Computed values

rev-vdW-DF2 gives the reaction Ir(hfac)(CO)2* → Ir(CO)2* + hfac* on Ir(211) precovered with 5.5 H per nm² (1.82 nm² cell, hfac: hexafluoroacetylacetonate) a Ir-O distance in the transition state (breaking bond) of 3.12 Å, a magnitude of the transition state's imaginary frequency (rigid slab) of 68 cm-1, a net Bader charge on the adsorbate in the transition state of -0.72 e and a zero-point correction to the forward barrier of -0.02 eV.